Crystal	System	Theory	⟨d(C–Si)⟩ (defect C, 3 neighbors, 64-site cell, 1 k-point) [Å]	net spin magnetic moment [Bohr magnetons]
silicon	Au on a lattice site neighboring C on a lattice site, q = 0, point group Cs, approximately C_3v	r2SCAN meta-GGA	1.948	1